First-principles data

Task: estimate the r2SCAN+D3(BJ) result for a Sn-on-Ga substitution (site 4 of 5) in trigonal ordered In0.375Ga0.625Se (space group P3m1) (1 of 15 replaced) (remark: doubtful).
Answer: net spin moment of the cell 0.333 μB and largest spin moment on one atom 0.053 μB

Q: What does DFT (PBEsol) give for a Lu-on-Gd substitution in orthorhombic CuGd2RbS4 (space group Cmcm) (12.5% Lu doping)?
A: The net spin moment of the cell is 49 μB and the largest spin moment on one atom is 6.901 μB.

Task: estimate the DFT-LDA result for a Zr-on-Zn substitution in zinc blende ZnSe (1 of 16 replaced).
Answer: net spin moment of the cell 1.909 μB and largest spin moment on one atom 0.898 μB

Task: estimate the AM05 result for a Nb-on-Ni substitution in rhombohedral NiO (space group R-3m) (1 of 26 replaced) (remark: doubtful: the moment doesn't fit the electron count, so bands are partly filled on this k-mesh).
Answer: net spin moment of the cell 1.691 μB and largest spin moment on one atom 1.211 μB

Task: estimate the DFT-LDA result for a N-on-S substitution (site 2 of 3) in trigonal TiZr2S6 (space group P-3m1) (1 of 24 replaced) (remark: doubtful).
Answer: net spin moment of the cell 0.000 μB and largest spin moment on one atom 0.000 μB

Task: estimate the DFT (PBEsol) result for a Sb-on-Se substitution in orthorhombic LiH2SeI (space group Pmma) (1 of 8 replaced).
Answer: net spin moment of the cell 1 μB

Q: What does DD-RSH-CAM give for a Co-on-Ca substitution in davemaoite (CaSiO3) (space group Pm-3m) (12.5% Co doping)?
A: The net spin moment of the cell is 3 μB.

Task: estimate the SCAN+rVV10 result for a Ta-on-Lu substitution in scheelite-type VLuO4 (space group I4_1/a) (1 of 4 replaced).
Answer: net spin moment of the cell 2 μB and largest spin moment on one atom 0.944 μB

Q: What does DFT (PBEsol) give for a Sn-on-Cr substitution in elpasolite CrNaK2F6 (1 of 4 replaced)?
A: The net spin moment of the cell is 10 μB and the largest spin moment on one atom is 2.496 μB.

Task: estimate the EV93 result for N substituting for O (4-fold site) in Li2HfTeO6 (space group R3) (1 in 24).
Answer: net spin moment of the cell 0.995 μB and largest spin moment on one atom 0.554 μB

Q: What does MS-PBEl give for a neutral F interstitial in orthorhombic GaCuSiO4 (space group I2_12_12_1) (28-atom supercell)?
A: The net spin moment of the cell is 1 μB and the largest spin moment on one atom is 0.365 μB.

Task: estimate the TM result for a neutral missing Al atom (site 2 of 2) in rhombohedral Al2Ga4PAs5 (space group R3) (48-atom supercell) (remark: doubtful: the moment doesn't fit the electron count, so bands are partly filled on this k-mesh).
Answer: net spin moment of the cell 1.251 μB and largest spin moment on one atom 0.144 μB

Q: What does r2SCAN+rVV10 give for a neutral Rb self-interstitial in trigonal Mo2InRbO8 (space group P-3m1) (36-atom supercell)?
A: The net spin moment of the cell is 1 μB and the largest spin moment on one atom is 0.102 μB.

Q: What does SCAN+rVV10 give for In substituting for Pb (site 1 of 2) in Pb3SnO6 (space group R-3) (16.7% In)?
A: The net spin moment of the cell is 1 μB and the largest spin moment on one atom is 0.112 μB.

Q: What does DFT-LDA give for a neutral Cu interstitial in triclinic AuRbS2O8 (space group P-1) (36-atom supercell)?
A: The net spin moment of the cell is 0.999 μB and the largest spin moment on one atom is 0.482 μB.

Task: estimate the DFT (PBEsol) result for a neutral H interstitial in rhombohedral Rb2O (space group R-3m) (24-atom supercell) (remark: doubtful: the moment doesn't fit the electron count, so bands are partly filled on this k-mesh).
Answer: net spin moment of the cell 0.556 μB and largest spin moment on one atom 0.007 μB

Q: What does r2SCAN+rVV10 give for a neutral Zr interstitial in NaCuZr2F11 (space group P-1) (30-atom cell)?
A: The net spin moment of the cell is 0.000 μB and the largest spin moment on one atom is 0.000 μB.

Task: estimate the r2SCAN meta-GGA result for neutral antisite Ta on the Ru sublattice in hexagonal Fe3RuTa2 (space group P6_3/mmc) (36-atom supercell) (remark: doubtful).
Answer: net spin moment of the cell 41.29 μB

Task: estimate the DFT (PBEsol) result for Cu substituting for In in InNbO4 (space group P2/c) (25% Cu).
Answer: net spin moment of the cell 2 μB and largest spin moment on one atom 0.908 μB

Q: What does DFT-LDA give for a neutral missing Sn atom (site 1 of 4) in a sheet of ZnSn4MgO6 (36-atom supercell)?
A: The net spin moment of the cell is 2 μB and the largest spin moment on one atom is 0.465 μB.

Task: estimate the rVV10 result for an As-on-Te substitution (site 2 of 2) in hexagonal Mo2WSe2Te4 (space group P-6m2) (1 of 16 replaced) (remark: doubtful: the moment doesn't fit the electron count, so bands are partly filled on this k-mesh).
Answer: net spin moment of the cell 0.778 μB and largest spin moment on one atom 0.121 μB

Q: What does DFT (PBEsol) give for a neutral Al vacancy in GaAlSSe2 (space group Cc) (30-atom cell)?
A: The net spin moment of the cell is 1 μB and the largest spin moment on one atom is 0.279 μB.

Task: estimate the r2SCAN+rVV10 result for a Ge-on-O substitution (next to 6 Ba) in tetragonal Ba3SiO5 (space group I4/mcm) (1 of 20 replaced).
Answer: net spin moment of the cell 2 μB and largest spin moment on one atom 0.996 μB

Q: What does vdW-DF give for a neutral missing F atom in trigonal AgAuF6 (space group P312) (24-atom supercell)?
A: The net spin moment of the cell is 1 μB and the largest spin moment on one atom is 0.422 μB.